Simulation summary

According to DFT-r2SCAN, orthorhombic Mg2Ti3In (space group Amm2, orthorhombic) has a density of 4.414 g/cm³, a mean distance to the nearest neighbour of 2.886 Å, a lattice constant a of 4.824 Å, a lattice constant b of 3.083 Å, a lattice constant c of 15.53 Å and a mean distance from Ti to its 12 nearest neighbours of 2.996 Å.

At the DFT-PBEsol level, orthorhombic Ir4Co6NiPtAl4 (space group Fmmm, orthorhombic) shows a density of 12.45 g/cm³, a mean distance to the nearest neighbour of 2.553 Å, a lattice constant a of 7.310 Å, a lattice constant b of 7.419 Å, a lattice constant c of 14.60 Å and a mean distance from Ni to its 12 nearest neighbours of 2.600 Å.

According to DFT-r2SCAN, Sr4Pd4Au4As4Bi3Sb (space group I4mm) has a density of 9.119 g/cm³, a mean distance to the nearest neighbour of 2.818 Å, a lattice constant a of 6.715 Å, a lattice constant c of 21.10 Å, a mean distance from Sb to its 5 nearest neighbours of 2.641 Å and a mean distance from Bi to its 5 nearest neighbours of 2.782 Å.

According to DFT-HSE06, triclinic Cu4Si2Te5Se (space group P1, triclinic) has a density of 5.616 g/cm³, a mean distance to the nearest neighbour of 2.494 Å, a lattice constant a of 7.101 Å, a lattice constant b of 7.170 Å, a lattice constant c of 7.223 Å and a mean distance from Se to its 4 nearest neighbours of 2.476 Å.

At the DFT-r2SCAN level, rhombohedral Ca4Pt4SiGe3 (space group R3, rhombohedral) shows a density of 7.420 g/cm³, a mean distance to the nearest neighbour of 2.603 Å, a lattice constant a of 9.086 Å, a lattice constant c of 11.14 Å, a mean distance from Si to its 3 nearest neighbours of 2.286 Å and a mean distance from Ge to its 3 nearest neighbours of 2.386 Å.

According to DFT-r2SCAN, monoclinic TaNb3C5 (space group Cm, monoclinic) has a density of 7.890 g/cm³, a mean distance to the nearest neighbour of 2.153 Å, a lattice constant a of 9.982 Å, a lattice constant b of 4.385 Å, a lattice constant c of 7.058 Å and a β of the conventional cell of 134.9 °.

According to DFT-r2SCAN, monoclinic Ag3Sc2AlO6 (space group C2/m, monoclinic) has a density of 5.780 g/cm³, a mean distance to the nearest neighbour of 2.000 Å, a lattice constant a of 5.374 Å, a lattice constant b of 9.311 Å, a lattice constant c of 6.418 Å and a β of the conventional cell of 106.3 °.

According to DFT-r2SCAN, monoclinic Ni5Pt3Pd6Al2 (space group C2, monoclinic) has a density of 12.06 g/cm³, a mean distance to the nearest neighbour of 2.593 Å, a lattice constant a of 5.326 Å, a lattice constant b of 15.27 Å, a lattice constant c of 5.322 Å and a β of the conventional cell of 91.16 °.

According to DFT-r2SCAN, orthorhombic PtAg2Hg2Cu3 (space group Pmmm, orthorhombic) has a density of 13.23 g/cm³, a mean distance to the nearest neighbour of 2.771 Å, a lattice constant a of 3.866 Å, a lattice constant b of 4.043 Å, a lattice constant c of 8.053 Å and a mean distance from Hg to its 12 nearest neighbours of 2.814 Å.

At the DFT-r2SCAN level, orthorhombic CaCu4SbAs (space group Cmmm, orthorhombic) shows a density of 6.917 g/cm³, a mean distance to the nearest neighbour of 2.578 Å, a lattice constant a of 10.65 Å, a lattice constant b of 10.98 Å, a lattice constant c of 4.031 Å and a mean distance from Sb to its 6 nearest neighbours of 2.616 Å.

At the DFT-HSE06 level, triclinic Pt4Sn3GeSe4 (space group P1, triclinic) shows a density of 10.50 g/cm³, a mean distance to the nearest neighbour of 2.555 Å, a lattice constant a of 6.198 Å, a lattice constant b of 6.225 Å, a lattice constant c of 6.250 Å and a mean distance from Sn to its 4 nearest neighbours of 2.622 Å.

According to DFT-HSE06, BaAgCuS2 (space group Cmme) has a density of 5.583 g/cm³, a mean distance to the nearest neighbour of 2.484 Å, a lattice constant a of 5.929 Å, a lattice constant b of 13.66 Å, a lattice constant c of 5.479 Å and a mean distance from S to its nearest neighbour of 2.180 Å.

At the DFT-r2SCAN level, monoclinic Ti10B5CSi4 (space group Pm, monoclinic) shows a density of 4.106 g/cm³, a mean distance to the nearest neighbour of 2.275 Å, a lattice constant a of 5.461 Å, a lattice constant b of 3.133 Å, a lattice constant c of 15.64 Å and a β of the conventional cell of 96.77 °.

At the DFT-r2SCAN level, hexagonal HfNi2Cu3 (space group P6/mmm, hexagonal) shows a density of 10.42 g/cm³, a mean distance to the nearest neighbour of 2.441 Å and a mean distance from Hf to its 6 nearest neighbours of 2.717 Å.

At the DFT-r2SCAN level, GaAlInN3 (space group Cc) shows a density of 5.707 g/cm³, a mean distance to the nearest neighbour of 1.940 Å, a lattice constant a of 5.656 Å, a lattice constant b of 9.811 Å, a lattice constant c of 5.656 Å and a β of the conventional cell of 109.9 °.

At the DFT-r2SCAN level, trigonal Pt2PTe3 (space group P-3m1, trigonal) shows a density of 9.393 g/cm³, a mean distance to the nearest neighbour of 2.592 Å, a lattice constant a of 7.915 Å, a lattice constant c of 5.240 Å and a mean distance from Pt to its 6 nearest neighbours of 2.628 Å.

According to DFT-r2SCAN, triclinic AgAu3Hg4S4 (space group P-1, triclinic) has a density of 9.095 g/cm³, a mean distance to the nearest neighbour of 2.365 Å, a lattice constant a of 6.392 Å, a lattice constant b of 6.859 Å, a lattice constant c of 7.536 Å and a mean distance from Au to its 2 nearest neighbours of 2.310 Å.

At the DFT-HSE06 level, monoclinic Ag4CdHgSi2Se2Te6 (space group Cm, monoclinic) shows a density of 5.933 g/cm³, a mean distance to the nearest neighbour of 2.536 Å, a lattice constant a of 12.58 Å, a lattice constant b of 8.802 Å, a lattice constant c of 8.719 Å and a β of the conventional cell of 90.74 °.

At the DFT-r2SCAN level, orthorhombic AgInTeSe (space group I212121, orthorhombic) shows a density of 5.754 g/cm³, a mean distance to the nearest neighbour of 2.683 Å, a lattice constant a of 6.288 Å, a lattice constant b of 6.395 Å, a lattice constant c of 12.32 Å and a mean distance from Te to its 4 nearest neighbours of 2.788 Å.

At the DFT-r2SCAN level, trigonal CaMgTe2O8 (space group P-3m1, trigonal) shows a density of 4.053 g/cm³, a mean distance to the nearest neighbour of 1.886 Å, a lattice constant a of 5.687 Å, a lattice constant c of 6.548 Å and a mean distance from Te to its 4 nearest neighbours of 1.813 Å.

At the DFT-PBEsol level, monoclinic LiAgSb2O4 (space group Pm, monoclinic) shows a density of 5.801 g/cm³, a mean distance to the nearest neighbour of 2.007 Å, a lattice constant a of 5.468 Å, a lattice constant b of 4.151 Å, a lattice constant c of 5.790 Å and a β of the conventional cell of 113.1 °.

According to DFT-r2SCAN, orthorhombic Sc5Sb4S (space group Immm, orthorhombic) has a density of 5.146 g/cm³, a mean distance to the nearest neighbour of 2.844 Å, a lattice constant a of 4.046 Å, a lattice constant b of 5.798 Å, a lattice constant c of 20.46 Å and a mean distance from Sb to its 6 nearest neighbours of 2.911 Å.

According to DFT-r2SCAN, Cd2TeSe (space group P-4m2) has a density of 5.599 g/cm³, a mean distance to the nearest neighbour of 2.718 Å, a mean distance from Se to its 4 nearest neighbours of 2.686 Å and a mean distance from Te to its 4 nearest neighbours of 2.815 Å.

At the DFT-HSE06 level, monoclinic Fr3HBrF (space group C2/m, monoclinic) shows a density of 5.285 g/cm³, a mean distance to the nearest neighbour of 3.208 Å, a lattice constant a of 23.94 Å, a lattice constant b of 4.723 Å, a lattice constant c of 9.090 Å and a β of the conventional cell of 109.9 °.

At the DFT-r2SCAN level, orthorhombic Ce2CuPtIn (space group Pmc21, orthorhombic) shows a density of 9.626 g/cm³, a mean distance to the nearest neighbour of 2.826 Å, a lattice constant a of 3.782 Å, a lattice constant b of 7.719 Å, a lattice constant c of 7.724 Å and a mean distance from Pt to its 9 nearest neighbours of 2.964 Å.

At the DFT-PBEsol level, orthorhombic GdPd2Ga2Si (space group Cmmm, orthorhombic) shows a density of 8.896 g/cm³, a mean distance to the nearest neighbour of 2.638 Å, a lattice constant a of 5.342 Å, a lattice constant b of 9.066 Å, a lattice constant c of 4.145 Å and a mean distance from Ga to its 8 nearest neighbours of 2.623 Å.

At the DFT-PBEsol level, monoclinic CaSn2Sb2 (space group P21/m, monoclinic) shows a density of 6.429 g/cm³, a mean distance to the nearest neighbour of 3.196 Å and a mean distance from Sb to its 12 nearest neighbours of 3.410 Å.

According to DFT-r2SCAN, tetragonal Cr5Ir4 (space group I4/mmm, tetragonal) (remark: doubtful: two programs disagree under PBEsol) has a density of 14.84 g/cm³, a mean distance to the nearest neighbour of 2.607 Å, a lattice constant a of 7.919 Å and a lattice constant c of 3.672 Å.

At the DFT-PBEsol level, tetragonal Fe12Ga2SiGe (space group I4/mmm, tetragonal) shows a density of 8.484 g/cm³, a mean distance to the nearest neighbour of 2.411 Å, a lattice constant a of 5.626 Å, a lattice constant c of 11.26 Å, a mean distance from Si to its 8 nearest neighbours of 2.389 Å and a mean distance from Ge to its 8 nearest neighbours of 2.442 Å.

According to DFT-r2SCAN, monoclinic Ta2Mn2NbNi (space group C2/m, monoclinic) has a density of 12.17 g/cm³, a mean distance to the nearest neighbour of 2.567 Å, a mean distance from Nb to its 6 nearest neighbours of 2.441 Å and a mean distance from Mn to its 6 nearest neighbours of 2.461 Å.

According to DFT-r2SCAN, monoclinic Mg4CuAu2Ge (space group C2/m, monoclinic) has a density of 7.597 g/cm³, a mean distance to the nearest neighbour of 2.775 Å, a lattice constant a of 15.28 Å, a lattice constant b of 4.560 Å, a lattice constant c of 7.989 Å and a β of the conventional cell of 99.78 °.

At the DFT-PBEsol level, GaAl3N2SbAs (space group Cm) shows a density of 4.556 g/cm³, a mean distance to the nearest neighbour of 2.108 Å, a mean distance from Sb to its 5 nearest neighbours of 2.754 Å and a mean distance from As to its 5 nearest neighbours of 2.626 Å.